Formula; Symmetry; Method; Remark; Energy of mixing ΔE_mix (reference states: TiVGe2 and TiVSi2, both in space group Pmm2) [meV atom⁻¹]
TiVSiGe; No. 8; LDA; doubtful: it includes the strain energy of another functional's geometry; 11.52